Relaxed structures from a DFT study of interstitial Al in MgZn3Se4 (P-43m)

They can include metastable forms and reference structures, such as a clean host or a free molecule. Learned potentials proposed many of the starting structures, and made any amorphous part.

A periodic cell (AlMg12Se48Zn36, charge +1), relaxed in r2SCAN:
97
Lattice="5.7376 11.4751 5.7376 5.7376 5.7376 -11.4751 -5.7376 11.4751 -5.7376" pbc="T T T"
Zn 2.967 11.568 -14.16
Se 1.508 15.728 -12.985
Zn 2.782 20.015 -11.556
Zn 2.89 14.378 -11.462
Mg 0.016 17.176 -11.519
Mg 5.602 22.962 -11.524
Zn 2.944 8.539 -11.407
Mg 0.011 11.52 -11.439
Se 4.078 21.491 -10.057
Se 4.32 10.007 -10.024
Se 1.516 12.962 -10.011
Se -1.443 15.723 -10.04
Se 4.31 15.754 -10.02
Se 1.46 18.646 -10.036
Al 5.973 20.363 -8.924
Zn 5.775 8.582 -8.651
Zn 0.058 8.625 -8.625
Zn -2.807 11.491 -8.617
Zn 2.913 11.472 -8.627
Zn 5.77 14.328 -8.644
Zn 0.062 14.383 -8.623
Zn 2.96 17.285 -8.65
Zn 0.016 20.069 -8.637
Zn 2.791 22.99 -8.59
Zn 5.757 25.815 -8.632
Se 4.478 18.859 -7.418
Se 4.312 7.186 -7.253
Se 7.222 10.013 -7.276
Se 1.555 15.8 -7.252
Se 1.518 10.01 -7.23
Se 4.304 12.947 -7.237
Se -1.402 12.963 -7.235
Se 7.218 15.724 -7.223
Se 1.481 21.458 -7.22
Se 4.298 24.395 -7.245
Se 7.265 21.48 -7.084
Mg 0.048 5.741 -5.789
Zn -2.796 8.634 -5.781
Zn 2.911 8.583 -5.79
Mg -5.686 11.458 -5.767
Mg 0.056 11.489 -5.77
Mg 5.768 11.467 -5.784
Zn -2.806 14.341 -5.759
Zn 8.641 14.344 -5.781
Zn 2.918 14.371 -5.783
Mg 0.06 17.224 -5.773
Mg 5.771 17.289 -5.843
Zn 2.999 20.115 -5.834
Zn 2.905 25.8 -5.776
Se 4.326 15.8 -4.352
Se 1.576 18.708 -4.366
Se 1.513 7.193 -4.311
Se -1.413 10.018 -4.303
Se 4.312 9.982 -4.327
Se -4.221 12.936 -4.313
Se 1.518 12.971 -4.309
Se 7.227 12.96 -4.331
Se 10.049 15.726 -4.311
Se -1.415 15.758 -4.303
Se 7.228 18.652 -4.272
Se 4.315 21.486 -4.281
Zn 2.908 11.457 -2.964
Zn 5.797 14.405 -2.968
Zn 2.905 5.722 -2.909
Zn 0.08 8.631 -2.934
Zn -2.837 11.467 -2.911
Zn 0.022 14.334 -2.912
Zn -2.835 17.214 -2.919
Zn 8.652 17.185 -2.903
Zn 2.942 17.257 -2.94
Zn 0.11 20.089 -2.948
Zn 0.076 2.812 -2.839
Se 4.396 12.884 -1.602
Se -1.436 18.73 -1.565
Se 1.516 4.26 -1.489
Se 4.3 7.187 -1.505
Se 1.539 10.011 -1.524
Se -1.443 12.943 -1.5
Se 7.247 15.735 -1.501
Se 1.537 15.762 -1.53
Se 4.319 18.69 -1.499
Se 1.528 21.485 -1.503
Se -1.356 7.283 -1.43
Zn 2.971 14.123 -0.156
Mg 0.005 11.415 -0.08
Mg 0.065 5.718 -0.007
Zn 2.913 8.592 -0.046
Mg 5.79 11.459 -0.011
Zn 1.776 15.952 1.204
Se 1.511 7.215 1.432
Se 4.326 9.98 1.424
Se 1.535 12.79 1.425
Se 7.251 12.933 1.447
Se 4.341 15.715 1.446
Se 1.528 18.691 1.429
Zn 2.942 11.366 2.884
Se 4.292 12.915 4.253

A periodic cell (AlMg6Se24Zn18, charge -1), relaxed in r2SCAN:
49
Lattice="-5.7376 -5.7376 5.7376 -5.7376 5.7376 5.7376 -5.7376 0 -11.4751" pbc="T T T"
Zn -8.563 -0.202 -8.359
Se -10.032 -1.653 -7.084
Se -7.221 1.388 -7.064
Zn -8.783 2.842 -5.81
Mg -5.725 -0.119 -5.693
Zn -8.594 -2.946 -5.606
Se -10.105 1.404 -4.318
Se -10.031 -4.322 -4.188
Se -7.201 -1.53 -4.183
Se -12.77 -1.438 -3.926
Zn -5.885 2.641 -3.148
Zn -2.769 -0.066 -2.962
Zn -8.733 -0.081 -2.898
Zn -11.5 2.824 -2.88
Zn -11.41 -2.99 -2.654
Zn -14.302 0.07 -2.732
Se -7.346 1.424 -1.603
Se -10.03 4.295 -1.567
Se -4.174 -1.503 -1.534
Se -9.925 -1.559 -1.36
Se -12.885 1.479 -1.346
Mg -5.426 0.331 -0.229
Zn -8.583 2.958 -0.156
Zn -8.374 -2.925 -0.04
Mg -11.406 -0.076 0.09
Se -6.936 -1.383 1.228
Se -9.898 -4.354 1.322
Se -13.09 -1.537 1.322
Se -9.943 1.609 1.311
Se -7.11 4.206 1.365
Se -1.489 -1.486 1.488
Se -4.29 1.244 1.919
Zn -8.364 0.127 2.488
Zn -5.7 -2.869 2.751
Zn -14.254 -0.015 2.866
Zn -11.423 2.78 2.916
Zn -5.846 2.79 2.946
Se -10.205 -1.184 3.343
Se -7.246 -4.16 4.155
Se -12.769 1.298 4.322
Se -7.284 1.369 4.307
Se -4.405 4.328 4.271
Al -9.644 -3.219 4.594
Mg -11.017 -0.394 5.645
Mg -5.822 -0.132 5.742
Mg -5.867 -5.632 5.753
Zn -8.627 2.852 5.75
Zn -9.194 -2.249 6.779
Se -9.949 1.403 7.196

A periodic cell (AlMg6Se24Zn18, charge -1), relaxed in r2SCAN:
49
Lattice="-5.7376 -5.7376 5.7376 -5.7376 5.7376 5.7376 -5.7376 0 -11.4751" pbc="T T T"
Se -7.084 1.404 -7.358
Zn -8.432 -2.584 -5.927
Zn -8.53 2.701 -5.873
Mg -11.428 -0.056 -5.753
Mg -5.581 0.061 -5.779
Se -10.248 -3.414 -4.467
Se -7.119 -1.291 -4.268
Se -9.988 1.443 -4.298
Zn -9.182 4.604 -3.588
Zn -5.714 -2.794 -2.856
Zn -11.514 2.822 -2.909
Zn -8.623 0.024 -2.813
Zn -2.63 -0.024 -2.798
Zn -5.547 2.599 -2.785
Zn -11.616 -2.494 -2.686
Se -13.028 1.487 -1.586
Se -7.337 -4.092 -1.492
Se -15.69 -1.479 -1.456
Se -4.191 -1.421 -1.479
Se -7.153 1.391 -1.377
Se -10.106 -1.215 -1.279
Se -10.037 4.017 -1.315
Zn -8.673 -2.719 0.051
Mg -5.672 -0.055 0.06
Zn -8.564 2.743 0.119
Mg -11.807 0.176 0.298
Mg -16.761 0.039 0.367
Se -12.665 -2.008 1.371
Se -4.223 1.523 1.412
Se -7.114 4.234 1.447
Se -9.776 -4.375 1.5
Se -7.189 -1.446 1.535
Se -9.989 1.447 1.606
Al -13.959 1.111 1.872
Zn -2.779 0.036 2.672
Zn -5.73 -2.876 2.899
Zn -8.578 -0.009 2.942
Zn -5.668 2.875 2.881
Se -4.208 -1.322 4.079
Se -9.988 -1.505 4.28
Se -7.147 1.473 4.282
Se -7.007 -4.338 4.394
Mg -11.575 0.029 5.592
Zn -8.509 -2.877 5.696
Zn -8.571 2.878 5.703
Se -10.108 1.519 7.09
Se -7.125 4.269 7.117
Se -7.332 -1.316 7.194
Zn -8.775 0.082 8.536

A periodic cell (AlMg6Se24Zn18, charge -1), relaxed in r2SCAN with forces of up to 0.12 eV/Å left:
49
Lattice="-5.7376 -5.7376 5.7376 -5.7376 5.7376 5.7376 -5.7376 0 -11.4751" pbc="T T T"
Zn -8.603 -0.103 -8.604
Se -7.265 1.391 -7.148
Zn -8.955 2.612 -5.914
Zn -8.64 -2.948 -5.694
Mg -5.794 0.012 -5.596
Mg -11.241 5.571 -5.601
Se -12.945 4.179 -4.261
Se -7.283 -1.496 -4.232
Se -10.173 1.315 -4.239
Se -10.143 -4.137 -4.111
Se -12.964 -1.493 -4.149
Zn -5.709 -2.835 -2.894
Zn -8.732 -0.099 -2.824
Zn -2.679 -0.131 -2.804
Zn -11.608 2.741 -2.793
Zn -11.57 -2.796 -2.692
Se -7.327 1.466 -1.578
Se -7.18 -4.145 -1.459
Se -4.227 -1.493 -1.473
Se -10.213 4.207 -1.376
Se -10.087 -1.472 -1.305
Se -12.982 1.324 -1.347
Mg -5.778 0.013 -0.134
Zn -8.541 -2.834 0.027
Zn -8.746 2.754 -0.009
Mg -11.669 -0.351 0.385
Se -13.95 -1.234 1.125
Se -9.749 -4.473 1.438
Se -4.233 1.325 1.411
Se -7.25 4.117 1.384
Se -7.145 -1.443 1.485
Se -10.085 1.368 1.517
Zn -10.531 -2.283 2.197
Zn -5.766 2.744 2.687
Zn -5.715 -2.971 2.825
Zn -8.546 0.014 2.923
Zn -14.563 0.137 3.145
Al -12.688 -1.832 3.2
Se -4.404 4.157 4.065
Se -7.011 -4.433 4.337
Se -4.277 -1.558 4.262
Se -7.153 1.473 4.267
Se -9.586 -1.54 4.463
Mg -11.572 -0.262 5.463
Mg -5.831 -0.146 5.711
Zn -8.63 2.786 5.746
Zn -8.37 -3.069 5.846
Se -10.098 1.341 7.089
Zn -8.685 0.009 8.608

A periodic cell (AlMg6Se24Zn18, charge -2, atomic moments summing to 0.5 μB), relaxed in r2SCAN with forces of up to 0.20 eV/Å left:
49
Lattice="-5.7376 -5.7376 5.7376 -5.7376 5.7376 5.7376 -5.7376 0 -11.4751" pbc="T T T"
Se -7.252 1.431 -7.376
Se -9.877 -1.563 -7.202
Se -10.01 4.276 -7.168
Mg -5.671 0.117 -5.901
Zn -8.653 2.684 -5.838
Mg -11.408 -5.689 -5.651
Zn -8.227 -3.145 -5.49
Se -7.165 -1.217 -4.35
Se -10.077 1.383 -4.345
Se -10.156 -4.068 -4.152
Zn -5.515 -2.531 -3.08
Zn -11.623 2.744 -3.007
Zn -2.624 0.065 -2.869
Zn -5.597 2.667 -2.94
Zn -11.592 -2.658 -2.796
Zn -8.673 0.005 -2.849
Se -13.078 1.357 -1.674
Se -4.082 -1.307 -1.506
Se -7.144 1.37 -1.508
Se -10.301 4.033 -1.488
Se -7.006 -3.466 -1.355
Se -10.186 -1.228 -1.363
Zn -8.408 3.037 -0.139
Mg -5.727 -0.072 -0.019
Zn -8.724 -2.535 0.083
Mg -11.786 0.259 0.266
Se -12.782 -1.934 1.242
Se -9.791 -4.34 1.358
Se -4.292 1.46 1.439
Se -9.872 1.604 1.417
Se -7.059 4.29 1.525
Se -7.195 -1.345 1.599
Al -13.556 1.045 2.403
Zn -5.649 -2.833 2.84
Zn -2.91 -0.086 2.785
Zn -8.646 0.108 2.906
Zn -5.699 2.854 2.917
Zn -13.712 -1.071 3.569
Se -10.022 -1.482 4.197
Se -7.094 -4.194 4.313
Se -7.176 1.466 4.304
Mg -11.898 -0.03 5.295
Mg -5.716 -0.134 5.64
Zn -8.647 -2.863 5.695
Zn -8.667 2.824 5.7
Se -10.205 1.417 7
Se -7.315 -1.418 7.146
Se -7.244 4.241 7.098
Zn -8.826 0.013 8.442

A periodic cell (AlMg6Se24Zn18, atomic moments summing to 0.4 μB), relaxed in r2SCAN:
49
Lattice="-5.7376 -5.7376 5.7376 -5.7376 5.7376 5.7376 -5.7376 0 -11.4751" pbc="T T T"
Se -7.175 1.392 -7.411
Zn -8.702 2.622 -5.96
Mg -5.664 0.072 -5.861
Zn -8.599 -2.767 -5.81
Se -7.181 -1.318 -4.357
Se -10.075 1.398 -4.339
Se -9.93 -4.095 -4.185
Zn -5.519 -2.513 -2.995
Zn -11.502 -2.721 -2.853
Zn -8.639 0.03 -2.891
Zn -2.622 0.072 -2.882
Zn -11.593 2.717 -2.927
Zn -5.59 2.694 -2.933
Zn -8.027 4.525 -2.457
Se -4.088 -1.269 -1.493
Se -13.092 1.426 -1.505
Se -7.212 1.474 -1.488
Se -10.129 -1.263 -1.42
Se -10.168 3.998 -1.431
Se -6.967 -3.45 -1.214
Mg -5.752 -0.009 -0.025
Mg -17.08 0.022 0.086
Zn -8.645 2.794 0.072
Zn -8.779 -2.522 0.152
Mg -11.718 0.081 0.169
Se -12.808 -2.008 1.152
Se -9.83 -4.336 1.392
Se -4.277 1.478 1.412
Se -7.172 4.281 1.366
Se -10.043 1.467 1.55
Se -7.216 -1.319 1.592
Zn -2.863 -0.042 2.716
Al -13.48 1.059 2.656
Zn -5.695 -2.853 2.799
Zn -5.734 2.891 2.798
Zn -8.636 0.057 2.984
Se -10.051 -1.495 4.238
Se -4.256 -1.424 4.18
Se -4.29 4.251 4.238
Se -7.061 -4.215 4.319
Se -7.2 1.537 4.252
Mg -11.713 0.078 5.426
Zn -8.61 -2.87 5.705
Mg -5.789 -0.036 5.652
Zn -8.63 2.878 5.708
Se -10.096 1.44 7.067
Se -7.173 4.233 7.143
Se -7.26 -1.432 7.165
Zn -8.729 0.008 8.513

A periodic cell (AlMg12Se48Zn36, charge +3), relaxed in r2SCAN:
97
Lattice="5.7376 11.4751 5.7376 5.7376 5.7376 -11.4751 -5.7376 11.4751 -5.7376" pbc="T T T"
Zn 2.854 17.22 -14.128
Se 4.252 12.955 -12.953
Se 1.442 15.712 -12.914
Se 4.279 18.713 -12.916
Se 4.218 24.398 -12.895
Mg 5.734 11.497 -11.463
Mg 5.728 22.924 -11.465
Zn 2.897 14.362 -11.443
Mg 0.003 17.214 -11.444
Mg 5.718 17.211 -11.439
Zn 2.857 20.078 -11.421
Se 4.25 10.012 -10.038
Se 1.488 12.909 -10.021
Se 7.201 12.958 -10.01
Se -1.484 15.726 -9.995
Se 4.26 15.746 -9.98
Se 1.464 18.667 -9.987
Se 7.185 18.689 -10.004
Se 4.252 21.486 -9.999
Se 7.189 24.399 -9.975
Zn 0.234 14.547 -8.806
Zn 2.904 11.491 -8.588
Zn 8.556 11.486 -8.603
Zn 5.728 14.338 -8.6
Zn 2.894 17.243 -8.585
Zn 8.543 17.224 -8.594
Zn 0.009 20.078 -8.597
Zn 5.722 20.088 -8.61
Zn 2.854 22.953 -8.615
Zn 5.71 25.803 -8.596
Zn 5.506 8.79 -8.41
Se 4.251 7.158 -7.193
Se 1.519 9.966 -7.241
Se 7.206 9.978 -7.211
Se 4.285 12.934 -7.196
Se 7.182 15.742 -7.205
Se 1.499 15.753 -7.17
Se 4.275 18.693 -7.192
Se 9.957 18.721 -7.239
Se 1.467 21.483 -7.212
Se 7.195 21.486 -7.209
Se 4.259 24.411 -7.209
Se -1.507 12.888 -7.13
Zn 2.859 20.094 -5.774
Mg 5.726 22.953 -5.766
Zn 2.873 25.811 -5.775
Zn 2.906 8.615 -5.716
Al -2.867 11.494 -5.732
Mg 0.238 11.482 -5.736
Mg 5.749 11.47 -5.725
Zn 2.927 14.344 -5.721
Zn 8.534 14.355 -5.717
Zn -2.863 14.579 -5.729
Mg 0.02 17.238 -5.735
Mg 5.727 17.211 -5.735
Mg 11.235 17.221 -5.729
Zn 8.559 20.082 -5.745
Se 1.499 7.18 -4.294
Se 4.286 9.999 -4.265
Se -1.513 10.095 -4.331
Se -4.232 12.889 -4.34
Se 7.187 12.941 -4.256
Se 4.276 15.755 -4.252
Se 7.203 18.673 -4.272
Se 4.286 21.46 -4.285
Se 1.518 12.983 -4.229
Se 9.959 15.709 -4.229
Se -1.442 15.782 -4.228
Se 1.485 18.706 -4.243
Zn -0.278 19.847 -3.081
Zn 2.856 22.94 -3.069
Zn 2.932 11.488 -2.873
Zn 5.724 14.335 -2.858
Zn 2.859 17.178 -2.858
Zn 8.555 17.199 -2.861
Zn 5.755 20.068 -2.883
Zn 2.915 5.76 -2.847
Zn 0.026 14.357 -2.848
Zn 0.269 8.383 -2.628
Se 1.447 4.301 -1.495
Se 1.493 10.057 -1.45
Se 4.273 12.948 -1.452
Se 7.197 15.734 -1.458
Se 4.291 18.665 -1.49
Se 4.276 7.221 -1.447
Se 1.469 15.745 -1.449
Se 1.509 21.565 -1.375
Zn 2.866 8.617 0.006
Mg 5.744 11.467 -0.023
Zn 2.856 14.322 0.003
Mg 5.728 17.182 0.004
Zn 2.88 19.885 0.017
Se 7.19 12.967 1.45
Se 4.242 10.05 1.47
Se 4.26 15.73 1.465
Zn 5.722 14.349 2.858
Zn 2.877 17.168 2.868

A periodic cell (AlMg12Se48Zn36, charge -1), relaxed in r2SCAN:
97
Lattice="5.7376 11.4751 5.7376 5.7376 5.7376 -11.4751 -5.7376 11.4751 -5.7376" pbc="T T T"
Mg 0.071 17.249 -17.14
Se 1.412 18.65 -15.492
Zn 3.378 16.085 -13.773
Se 4.279 12.938 -12.929
Se 4.265 24.465 -12.938
Se 1.261 15.441 -12.813
Zn 2.912 8.625 -11.488
Mg 0.005 17.226 -11.511
Mg 5.69 22.894 -11.517
Zn 2.845 14.229 -11.37
Zn 2.729 20.376 -11.333
Se 4.236 15.81 -10.087
Se 4.248 10.058 -10.003
Se 1.451 12.861 -9.954
Se -1.445 15.777 -10.003
Se 1.449 18.74 -10.047
Se 7.149 24.357 -10.041
Se 4.231 21.618 -9.867
Zn 0.01 14.357 -8.656
Zn 5.73 14.433 -8.682
Zn 2.856 17.256 -8.651
Zn 5.756 20.08 -8.652
Zn 5.626 25.703 -8.662
Zn 2.879 5.772 -8.594
Zn 0.071 8.709 -8.576
Zn 5.658 8.658 -8.586
Zn 8.585 11.579 -8.615
Zn 2.833 11.432 -8.534
Zn 2.774 23.025 -8.523
Se -1.411 12.908 -7.323
Se 4.269 13.006 -7.291
Se 1.464 15.786 -7.256
Se 4.236 7.243 -7.167
Se 7.133 10.136 -7.225
Se 7.207 15.785 -7.24
Se 4.269 18.706 -7.243
Se 1.417 21.487 -7.192
Se 7.219 21.474 -7.225
Se 1.414 10.102 -7.069
Se 4.195 24.417 -7.147
Zn 2.905 14.384 -5.826
Mg 0.026 17.327 -5.832
Mg 5.784 17.286 -5.767
Zn 2.895 20.119 -5.761
Mg 5.742 22.945 -5.766
Zn 2.857 2.91 -5.69
Mg -0.013 5.746 -5.73
Zn 2.814 8.62 -5.712
Mg 5.675 11.574 -5.748
Zn 8.586 14.387 -5.744
Mg -0.196 11.593 -5.5
Zn -2.243 13.81 -5.218
Se -1.408 9.559 -4.508
Se 4.324 15.763 -4.365
Se 1.551 7.102 -4.263
Se 4.252 10.055 -4.291
Se 7.173 12.991 -4.271
Se 1.553 13.055 -4.276
Se 9.995 15.763 -4.271
Se -1.397 15.95 -4.287
Se 1.487 18.735 -4.305
Se 7.234 18.74 -4.263
Se 4.284 21.494 -4.284
Al -1.9 12.516 -3.117
Zn 0.282 14.732 -2.977
Zn 2.991 17.283 -3.01
Zn 0.099 8.494 -2.916
Zn 5.692 8.641 -2.891
Zn 2.895 11.539 -2.874
Zn 5.732 14.407 -2.864
Zn -0.02 20.118 -2.9
Zn 2.86 22.957 -2.906
Zn 0.08 2.95 -2.761
Zn 2.842 5.625 -2.774
Se 4.362 18.657 -1.59
Se 4.224 7.263 -1.508
Se 1.43 10.062 -1.54
Se 4.282 12.992 -1.46
Se 7.215 15.772 -1.465
Se 1.456 21.489 -1.486
Se 1.702 15.944 -1.442
Se 1.593 4.163 -1.323
Se -1.162 13.776 -1.195
Mg -0.257 11.562 -0.304
Zn 2.783 19.876 -0.185
Mg 0.058 5.688 -0.039
Zn 2.831 8.677 -0.047
Mg 5.729 11.515 0.014
Zn 2.883 14.361 0.051
Se 1.443 7.272 1.421
Se 4.244 10.039 1.447
Se 1.403 12.907 1.378
Se 7.186 12.976 1.485
Se 4.301 15.744 1.512
Zn 2.856 11.545 2.833
Zn 2.868 17.226 2.85
Se 4.305 12.94 4.281

A periodic cell (AlMg12Se48Zn36, atomic moments summing to 0.4 μB), relaxed in r2SCAN:
97
Lattice="5.7376 11.4751 5.7376 5.7376 5.7376 -11.4751 -5.7376 11.4751 -5.7376" pbc="T T T"
Se 1.272 19.046 -15.823
Se 4.277 12.854 -12.886
Se 1.403 15.488 -12.887
Se 4.279 24.443 -12.922
Se 4.339 19.042 -12.748
Mg 0.052 17.202 -11.539
Mg 5.694 17.243 -11.511
Mg 5.693 22.889 -11.496
Mg 5.748 11.402 -11.422
Zn 2.875 14.22 -11.385
Zn 2.759 20.25 -11.331
Se 4.154 10.063 -9.978
Se 1.426 12.893 -9.958
Se 7.187 12.954 -10.011
Se -1.393 15.713 -10.046
Se 4.252 15.748 -10.032
Se 1.445 18.675 -10.006
Se 7.152 24.328 -10.013
Se 4.244 21.544 -9.911
Zn 2.873 5.74 -8.603
Zn 0.031 8.644 -8.585
Zn 8.595 11.539 -8.581
Zn -0.008 14.314 -8.59
Zn 5.723 14.359 -8.614
Zn 2.855 17.199 -8.609
Zn 5.724 20.066 -8.605
Zn 8.601 22.913 -8.596
Zn 2.793 22.968 -8.559
Zn 5.639 25.689 -8.62
Zn 5.583 8.767 -8.511
Zn 2.768 11.456 -8.525
Se 4.247 7.219 -7.181
Se 7.16 10.098 -7.17
Se -1.495 12.929 -7.208
Se 4.251 12.941 -7.241
Se 1.454 15.739 -7.207
Se 7.206 15.751 -7.211
Se 4.261 18.662 -7.211
Se 1.435 21.46 -7.193
Se 7.198 21.45 -7.202
Se 4.202 24.374 -7.161
Se 1.366 10.07 -7.098
Zn 2.853 14.299 -5.773
Zn -2.832 14.467 -5.83
Mg 0.019 17.252 -5.754
Zn 2.851 2.881 -5.718
Mg 0.003 5.754 -5.736
Zn 2.83 8.655 -5.737
Mg -5.694 11.502 -5.7
Mg 5.697 11.546 -5.698
Zn 8.614 14.372 -5.727
Mg 5.745 17.215 -5.735
Zn 2.873 20.073 -5.747
Zn 8.601 20.061 -5.73
Mg 5.728 22.924 -5.737
Mg -0.261 11.482 -5.472
Se -1.185 9.267 -4.548
Se 1.627 7.081 -4.295
Se 4.266 10.02 -4.262
Se 1.478 12.937 -4.253
Se 7.205 12.981 -4.256
Se 4.286 15.681 -4.337
Se -1.466 15.836 -4.26
Se 10.032 15.752 -4.257
Se 1.466 18.698 -4.275
Se 7.209 18.681 -4.256
Se 4.261 21.466 -4.268
Al -2.264 12.656 -3.48
Zn -2.678 10.388 -3.054
Zn 2.902 17.165 -2.997
Zn 0.006 2.864 -2.87
Zn 3.003 5.691 -2.892
Zn 5.712 8.6 -2.868
Zn 2.873 11.471 -2.856
Zn 5.728 14.349 -2.85
Zn 0.106 14.452 -2.895
Zn -0.001 20.096 -2.862
Zn 2.864 22.933 -2.877
Zn 0.18 8.315 -2.783
Se 4.306 18.56 -1.623
Se 1.479 4.33 -1.538
Se 4.263 7.225 -1.452
Se 1.428 9.995 -1.481
Se 4.263 12.94 -1.455
Se 7.208 15.748 -1.465
Se 1.543 15.809 -1.48
Se 1.484 21.464 -1.434
Zn 2.789 19.799 -0.178
Zn 2.846 8.623 0.005
Mg 5.729 11.469 0.009
Zn 2.877 14.361 0.002
Se 4.259 10.007 1.475
Se 1.459 12.947 1.451
Se 7.199 12.934 1.473
Se 4.28 15.744 1.471
Zn 2.864 11.491 2.865
Se 4.282 12.937 4.275

A periodic cell (AlMg6Se24Zn18, charge +3), relaxed in r2SCAN with forces of up to 0.36 eV/Å left:
49
Lattice="-5.7376 -5.7376 5.7376 -5.7376 5.7376 5.7376 -5.7376 0 -11.4751" pbc="T T T"
Se -7.196 1.458 -7.277
Zn -8.606 2.919 -6.025
Zn -8.677 -2.828 -5.768
Mg -5.823 0.102 -5.678
Se -10.08 -4.198 -4.307
Se -7.209 -1.486 -4.314
Se -9.989 1.556 -4.234
Zn -11.52 -2.805 -2.909
Zn -8.64 -0.215 -2.872
Zn -11.788 2.9 -2.88
Al -8.627 2.917 -2.886
Zn -5.749 -2.813 -2.846
Zn -2.854 0.041 -2.825
Se -4.301 -1.406 -1.497
Se -7.266 1.548 -1.527
Se -9.991 4.258 -1.522
Se -7.188 -4.19 -1.427
Se -10.066 -1.483 -1.43
Se -13.037 1.457 -1.447
Mg -11.448 0.106 -0.065
Zn -8.586 -2.804 0.028
Mg -5.666 -0.027 0.084
Zn -8.615 2.88 0.264
Se -9.968 -4.271 1.432
Se -1.546 -1.405 1.423
Se -13.002 -1.472 1.511
Se -7.234 -1.4 1.474
Se -10.066 1.46 1.525
Se -4.286 1.548 1.453
Se -7.198 4.332 1.5
Zn -2.947 0.032 2.828
Zn -11.205 -2.814 2.863
Zn -5.768 -2.821 2.861
Zn -8.576 0.05 2.901
Zn -14.398 0.328 2.903
Zn -5.758 2.886 2.866
Se -7.22 -4.207 4.258
Se -9.972 -1.395 4.308
Se -4.29 -1.416 4.259
Se -7.231 1.551 4.28
Mg -5.849 -0.025 5.642
Mg -5.794 -5.695 5.714
Zn -8.577 -2.835 5.742
Zn -8.679 2.907 5.716
Mg -11.476 0.042 5.758
Se -7.226 -1.401 7.216
Se -10.044 1.537 7.202
Zn -8.68 0.038 8.546
Se -10.064 -1.4 9.971

A periodic cell (AlMg6Se24Zn18, charge +3), relaxed in HSE06:
49
Lattice="-5.7376 -5.7376 5.7376 -5.7376 5.7376 5.7376 -5.7376 0 -11.4751" pbc="T T T"
Se -7.185 1.396 -7.218
Zn -8.596 -2.685 -5.728
Mg -11.463 -0.008 -5.747
Mg -5.724 -0.01 -5.707
Zn -8.593 2.669 -5.734
Se -9.964 -4.353 -4.324
Se -7.15 -1.479 -4.248
Se -9.995 1.398 -4.242
Zn -11.266 3.046 -3.042
Zn -8.526 -0.024 -2.861
Zn -2.889 -0.022 -2.852
Zn -11.644 -2.702 -2.689
Zn -5.493 2.661 -2.663
Se -9.92 -1.531 -1.502
Se -4.275 -1.458 -1.455
Se -7.195 1.47 -1.459
Se -7.152 -4.254 -1.444
Se -15.694 -1.407 -1.375
Se -12.961 1.384 -1.389
Se -9.991 4.252 -1.407
Zn -8.537 -2.884 0.043
Al -14.33 -0.007 0.009
Mg -11.218 -0.018 0.001
Mg -5.726 -0.01 0.01
Mg -0.229 -0.016 0.015
Zn -8.557 2.858 0.039
Se -9.977 -4.29 1.435
Se -12.965 -1.41 1.393
Se -7.176 -1.46 1.475
Se -9.942 1.479 1.503
Se -4.256 1.469 1.477
Se -7.2 4.307 1.47
Zn -5.96 2.657 2.68
Zn -5.763 -2.883 2.871
Zn -8.563 -0.024 2.871
Zn -2.92 -0.024 2.879
Zn -11.424 2.855 2.884
Zn -14.305 0 3.074
Se -7.246 -4.258 4.252
Se -4.3 -1.476 4.266
Se -9.989 -1.43 4.289
Se -7.211 1.446 4.322
Zn -8.632 -2.88 5.719
Zn -8.652 2.854 5.711
Mg -11.462 -0.003 5.751
Se -7.194 -1.488 7.163
Se -10.031 1.482 7.202
Se -7.265 4.207 7.257
Zn -8.607 0.006 8.421

A periodic cell (AlMg6Se24Zn18, charge +2, net moment 1 μB), relaxed in HSE06:
49
Lattice="-5.7376 -5.7376 5.7376 -5.7376 5.7376 5.7376 -5.7376 0 -11.4751" pbc="T T T"
Se -7.295 1.385 -7.131
Zn -8.759 -2.904 -5.685
Mg -5.866 -0.109 -5.696
Zn -8.76 2.737 -5.723
Mg -11.555 -0.091 -5.635
Se -10.118 -4.315 -4.2
Se -7.299 -1.564 -4.215
Se -10.106 1.39 -4.19
Se -4.332 1.358 -4.233
Zn -8.636 -0.029 -2.857
Zn -11.577 2.833 -2.853
Zn -11.602 -2.956 -2.793
Zn -2.928 -0.14 -2.765
Se -13.139 1.496 -1.501
Se -7.157 1.499 -1.536
Se -4.378 -1.572 -1.421
Se -10.048 -1.499 -1.381
Se -10.113 4.189 -1.404
Zn -8.551 -3.13 -0.092
Mg -11.765 0.045 -0.088
Mg -5.791 -0.027 -0.006
Zn -8.633 2.827 -0.02
Mg -0.092 -0.053 0.058
Zn -9.813 -1.268 1.245
Se -10.045 1.348 1.446
Se -13.073 -1.537 1.48
Se -7.276 -1.521 1.488
Se -1.56 -1.499 1.516
Se -4.377 1.374 1.537
Se -7.297 4.176 1.521
Al -11.459 -2.818 2.783
Zn -14.518 -0.086 2.909
Zn -2.958 -0.078 2.934
Zn -11.542 2.796 2.88
Zn -5.784 2.823 2.92
Zn -5.805 -2.982 2.968
Zn -8.557 0.055 3.114
Se -12.942 1.279 4.22
Se -7.308 -4.35 4.32
Se -4.398 -1.512 4.316
Se -4.364 4.218 4.344
Se -10.06 -1.56 4.35
Se -7.214 1.482 4.426
Mg -11.565 -0.101 5.831
Zn -8.715 2.835 5.843
Zn -8.649 -3.016 5.87
Se -10.125 1.4 7.239
Se -7.3 -1.535 7.284
Zn -8.741 -0.078 8.637
